At the r2SCAN+rVV10 level, the etch step (*Si)2(*SiI)SiI + F2(g) → (*Si)2SiIF + *SiIF (F2 breaking the Si-Si dimer bond) on (2×1) Si(100) with one iodine atom chemisorbed on each atom of the surface dimers (1.18 nm² surface cell) (remark: a ligand bridges two atoms, which the equation doesn't show; includes the strain of a crowded layer) shows a length of the new Si-F bond in the product (shorter of two) of 1.62 Å and a length of the new Si-F bond in the product (longer of two) of 1.72 Å.
At the r2SCAN+rVV10 level, the etch step (*N)2SiF2 + HF(g) → (*N)SiF3 + *NH (HF breaking the Si-N back bond, with a neighbouring group of the surface as the proton's relay; once the site has reacted with 1 HF) on (10-10) surface of β-Si3N4 terminated by NH2 (4.5 nm⁻²) and NH (4.5 nm⁻²) (1.32 nm² surface cell) shows a length of the new Si-F bond in the product of 1.65 Å, a length of the new N-H bond in the product (shorter of two) of 1.01 Å and a length of the new N-H bond in the product (longer of two) of 1.02 Å.